Calculated properties

r2SCAN on HSE06 geometries gives the complex formed by selenium at the arsenic position and nitrogen at the arsenic position in gallium arsenide (q = 0, S = 1/2, approximate Cs symmetry) (remark: this charge is never the stable one; the cell is far too small for this state) a total spin-up minus spin-down population of the As atoms of 0.38 electrons, a total spin-up minus spin-down population of the Ga atoms of 0.54 electrons, a total spin-up minus spin-down population of the N atoms of 0.07 electrons and a total spin-up minus spin-down population of the Se atoms of 0.02 electrons.